Simulation summary

We ran HSE06 on a nitrogen dopant on an oxygen site (N(O)) in La2MgNiO6 in R-3 and found that its (+1/+2) level relative to the valence band maximum is 1.27 eV, its (+1/+2) level's depth below the conduction band minimum is 1.40 eV, its (0/+1) level relative to the valence band maximum is 1.61 eV, its donor ionization energy (0/+1) is 1.07 eV, its acceptor ionization energy (-1/0) is 1.92 eV and its (-1/0) level's depth below the conduction band minimum is 0.76 eV.
We ran r2SCAN with HSE06 band edges on an yttrium dopant on a calcium site (Y(Ca)) in CaLaGa3S7 in P2_1 and found that its ZPL (h⁺ capture at q = -1) is 2.39 eV, its Franck–Condon shift for hole capture at charge -1 is 1.06 eV, its mean phonon energy ħω for hole capture at q = -1 is 22 meV, its HR factor S, lower limit (h⁺ capture, charge state -1) is 47.5, its classical hole capture barrier (q = -1) is 0.42 eV and its luminescence band maximum for radiative capture of a hole by the defect with charge -1 is 1.34 eV.
When WSi2O6 (110) in C2/c (O termination above WO, from the bulk band edges) is calculated with r2SCAN+U, the E_vac − E_VBM is 5.44 eV.
When Dy on Hf's site in HfTiO4 in P2/c is calculated with r2SCAN with HSE06 band edges, the number of unpaired spins in the +2 charge state (4f electrons not counted) is 1, the number of unpaired spins in the +1 charge state (4f electrons not counted) is 0.00, the number of unpaired spins in the 0 charge state (4f electrons not counted) is 1 and the number of unpaired spins in the -1 charge state (4f electrons not counted) is 0.00.
We ran HSE06 on the (31-1) surface of Ca2ZrTiN4 in P2/m (ending in Ca2ZrTiN4 over Ca2ZrTiN4, from the bulk band edges) and found that its E_vac − E_VBM is 3.20 eV.
When the oxygen–silicon complex (O(i)–Si(Y)) in cubic Y2O3 is calculated with r²SCAN (remark: the host may rearrange around Si_Y–O_i(0)), the metastable (0/+1) level relative to the valence band maximum is 1.25 eV and the metastable acceptor ionization energy (-1/0) is 0.72 eV.
When a phosphorus dopant on a silicon site (P(Si)) in sillenite-type Bi12SiO20 (in the growth limit that most favours this defect) is calculated with r2SCAN with HSE06 band edges, the defect formation energy E^f for a mid-gap Fermi level is -0.96 eV.
We ran r²SCAN on Pb3O(OH)2I2 (001) in C2/m (I termination above Pb) and found that its mean tensile surface stress (τ11 + τ22)/2 is 0.4 N/m.
When a cobalt dopant on a magnesium site (Co(Mg)) in Mg2Cd2Te3Se in C2 (in the growth limit that most favours this defect) is calculated with r2SCAN+rVV10 with HSE06 band edges, the defect formation energy ΔHD,q (q = +2, EF = EV) is 1.00 eV, the defect formation energy ΔHD,q (q = +1, EF = EV) is 0.51 eV, the defect formation energy ΔHD,q (q = 0, EF = EV) is 0.56 eV and the defect formation energy ΔHD,q (q = -1, EF = EV) is 2.52 eV.
We ran HSE06 on Mg on Si's site next to interstitial F in 4H-SiC in P63mc and found that its pair binding energy (isolated defects minus complex) for p-type limit, EF = Ev is 1.68 eV, its pair binding energy (isolated defects minus complex) for EF = Ev + Eg/2 is 1.03 eV, its pair binding energy (isolated defects minus complex) for n-type limit, EF = Ec is -0.45 eV and its pair binding energy (isolated defects minus complex) for neutral defects is 3.42 eV.
When a selenium substitutional (Se(Si)) in diamond cubic Si is calculated with r2SCAN with HSE06 band edges (remark: further charges may be stable), the ZPL position for electron capture by a center of charge +2 is 0.72 eV, the dFC (electron capture, initial charge state +2) is 0.09 eV, the avg. phonon energy (e⁻ capture at q = +2) is 42 meV, the lower bound to the Huang-Rhys S factor for electron capture at a centre in charge state +2 is 2.0, the classical ΔEb for nonradiative electron capture at charge +2 is 1.18 eV and the peak emission energy Eem for electron capture at charge +2 (if radiative) is 0.63 eV.
We ran r2SCAN with HSE06 band edges on V on Ca's site in Ca2AgBiS4 in Fmm2 and found that its PL FWHM (300 K, electron capture, initial charge +1) is 0.34 eV.
When the neutral germanium vacancy (V(Ge)) in WGe2 in I4/mmm (germanium chemical potential at its upper limit) is calculated with r²SCAN, the formation energy before relaxation is 1.93 eV and the ΔM_net is 0.0 μ_B.
When B4 MgSe (10-10) (MgSe termination above MgSe, from the bulk band edges) is calculated with r2SCAN+rVV10, the E_vac − E_VBM is 6.62 eV.
When the neutral platinum vacancy (V(Pt)) in PtTe in R-3m (platinum chemical potential at its upper limit) is calculated with r2SCAN+rVV10, the formation enthalpy is 2.06 eV.
When a chemically disordered alloy of MnAlGa (Ga content 25%) in P4/mmm is calculated with r²SCAN, the V/N is 13.9 Å3/atom.